First-principles data

Compound; Symmetry; Theory; ΔEf [eV/atom]; experiment
SrP; Immm; DFT-r2SCAN; -1.19; -
Hf2Hg; I4/mmm, #139; DFT-r2SCAN; -0.17; -
Co3Sn2Si; P6/mmm, #191; DFT-r2SCAN; 0.10; -
BaAg2S2; R-3m, #166; r²SCAN+rVV10; -0.94; -
WO2Br2; Cc, #9; r²SCAN+rVV10; -1.56; WO2Br2 (phase not stated): formation enthalpy -170.3 kcal/mol, or -1.477 eV/atom (298 K)
Eu2SnCl6; P-3m1, #164; r²SCAN+rVV10; -2.26; -
NbBe; Cmcm; DFT-r2SCAN; -0.15; -
CsRbSeO4; P-3m1; DFT-r2SCAN; -1.53; -
AcSnGe; Cmcm, #63; DFT-r2SCAN; -0.67; -
Zr2Br3Cl3; P-62m; r²SCAN+rVV10; -1.84; -
rock-salt ZrP; -; r²SCAN+rVV10; -1.53; -
thiogallate-type Hg2SnSe4; -; DFT-HSE06; -0.35; -
SrOs4Sb12; Im-3; DFT-r2SCAN; -0.20; -
BaTiB2O6; Pmn2_1, #31; DFT-r2SCAN; -3.00; -
RaZr4S8; R-3m, #166; DFT-r2SCAN; -1.95; -
CuPH2; P4_222, #93; r²SCAN+rVV10; 0.05; -
Ti2Bi2N; P-3m1, #164; DFT-r2SCAN; -0.83; -
NaZnNb3O9; Cc, #9; PBE0; -2.52; -
Mo2IrB2; Immm, #71; r²SCAN+rVV10; -0.43; -
MgAl2S4; I-4, #82; r²SCAN+rVV10; -1.39; -
BaAc3; I4/mmm, #139; DFT-r2SCAN; 0.09; -
In3GaSn; P2_1/m, #11; DFT-r2SCAN; 0.07; -
Sr2MgP2; Cmc21; r²SCAN+rVV10; -1.24; -
ScMoB4; Immm, #71; DFT-r2SCAN; -0.74; -